Within Eliashberg theory (on r²SCAN's linear response, with PBEsol's spin-orbit correction), tetragonal Pt2Si is found to have a Sommerfeld coefficient γ in r2SCAN, with any correction for spin-orbit coupling of 2.25 mJ/(mol K²), a superconducting temperature by anisotropic Eliashberg theory in r2SCAN, with any correction for spin-orbit coupling of 0.3 K, an electron-phonon coupling λ of 0.27, a superconducting temperature by isotropic Eliashberg theory in r2SCAN, with any correction for spin-orbit coupling of 0.0 K, a product of λ and the phonons' mean square energy in r2SCAN, with any correction for spin-orbit coupling of 117 meV² and a logarithmic mean energy of the phonons that couple of 11.9 meV.
ErZnAl (P63/mmc, no. 194) was studied in r2SCAN meta-GGA, where its formation energy equals -0.50 eV per atom.
perovskite CaSnO3 was studied in r²SCAN with independent particles and HSE06's gap, where its Abbe number equals 36.4, its spread of the onset of absorption between polarisations equals 0.15 eV, its electronic permittivity by independent particles equals 3.66, its limiting solar efficiency of a film 500 nm thick equals 0.0 % and its absorption coefficient at 589 nm equals 0.00 per μm.
Y2CdPb3 (Cmmm) was studied in r2SCAN meta-GGA, where its density equals 9.30 g/cm³, its energy above competing phases equals 4 meV/atom, its cohesive energy equals 3.46 eV/atom and its states at Fermi level equals 0.47 per eV per atom.
Within Boltzmann equation in r²SCAN, Zn2AlO2N (Cmc21, no. 36) is found to have a share of the lattice thermal conductivity that is tunnelling between modes at 300 K by the Boltzmann equation in r2SCAN of 0.74 %, a ratio of the best direction's lattice thermal conductivity to the worst's at 300 K by the Boltzmann equation in r2SCAN of 1.13, a lattice thermal conductivity in its worst direction at 300 K by the Boltzmann equation in r2SCAN of 23.57 W/(m K), a mean width of the phonons, as a share of their frequency, at 300 K by the Boltzmann equation in r2SCAN of 1.00 % and a mean lattice thermal conductivity in r2SCAN at 300 K of 25.46 W/(m K).
Within r2SCAN meta-GGA, SrCa3Ni (P-1) (remark: the magnetic order is undecided) is found to have a magnetic moment of 0.03 μB per atom.
Cu2CdSnTe2Se2 (Fmm2) was studied in HSEsol, where its calculated least direct gap equals 0.51 eV, its calculated band gap with spin-orbit coupling equals 0.39 eV, its density equals 6.03 g/cm³ and its energy above competing phases equals 18 meV/atom.
FeCo4Ga (C2/m, no. 12) was studied in r2SCAN meta-GGA, where its bulk modulus equals 180 GPa.
KBaSb (P-62m) was studied in r²SCAN+rVV10, where its lattice thermal conductivity in its best direction at 300 K by the Boltzmann equation in r2SCAN equals 0.95 W/(m K).
Within Boltzmann equation in PET-MAD, on a structure that the potential relaxed and DFT didn't, Ba2Sr3Ge2N6 (C2/c) (temperature: 300) is found to have a mean lattice thermal conductivity at 300 K by the Boltzmann equation in a learned potential of 1.53 W/(m K), a lattice thermal conductivity in its best direction at 300 K by the Boltzmann equation in a learned potential of 1.67 W/(m K), a lattice thermal conductivity in its worst direction at 300 K by the Boltzmann equation in a learned potential of 1.43 W/(m K), a ratio of the best direction's lattice thermal conductivity to the worst's at 300 K by the Boltzmann equation in a learned potential of 1.17, a mean lattice thermal conductivity with one isotope of each element at 300 K by the Boltzmann equation in a learned potential of 1.54 W/(m K) and a mean width of the phonons, as a share of their frequency, at 300 K by the Boltzmann equation in a learned potential of 2.50 %.
Y5ZrN4 (C2/m, no. 12) was studied in anisotropic Eliashberg theory in r²SCAN, where its superconducting temperature by anisotropic Eliashberg theory in r2SCAN, with any correction for spin-orbit coupling equals 0.0 K.
wurtz-stannite Ag2HgGeS4 (Pmn21, no. 31) was studied in r2SCAN meta-GGA, where its density equals 5.54 g/cm³, its energy above competing phases equals -6 meV/atom and its cohesive energy equals 3.03 eV/atom. In the lab, Ag2HgGeS4 (orthorhombic) shows a density of 5.629 g/cm³ (X-ray density).